PBEsol on HSE06 geometries predicts that technetium on the aluminum site (TcAl) in AlN (charge +1, spin 1/2, about Cs symmetry, nucleus: Al with 4 N at 1.87 to 1.91 Å, 3.16 Å from the atom with the most spin, mean of 2 alike) (remark: the isotropic part lacks core polarization) has an isotropic ²⁷Al hyperfine coupling a of 17.7 MHz and an axial ²⁷Al hyperfine coupling b (A∥ = a + 2b) of 1.89 MHz.
hybrid DFT (HSE06) predicts that a complex of magnesium on the aluminum site and silicon on the aluminum site (MgAl–SiAl) in theta-Al2O3 (charge -1, spin 1/2, on the Al site with 4 O at a mean 1.77 Å and the Al site with 6 O at a mean 1.93 Å, about C1 symmetry, nucleus: Al with 6 O at 1.82 to 2.05 Å, 3.31 Å from the atom with the most spin) (remark: this charge is never the stable one; the isotropic part lacks core polarization) has an isotropic ²⁷Al hyperfine coupling a of 74.0 MHz and an axial ²⁷Al hyperfine coupling b (A∥ = a + 2b) of 3.62 MHz.